AlF5Mn in #63 | r2SCAN+U | magnetic moment 0.00 μB/atom